Computed values

When neutral V_{Zr} (site 1 of 3) in Hf2Zr4CN5 [Pmmm] (supercell size: 48 atoms, reference: pure elements) is calculated with PET-MAD-S 1.6 (machine-learned potential), the defect formation energy is 4.21 eV.
We ran PET-MAD-S 1.6 (machine-learned potential) on neutral Mo_{Nb} in NbMoO4 [I-4m2] (supercell size: 30 atoms, reference: pure elements) and found that its defect formation energy is 2.40 eV.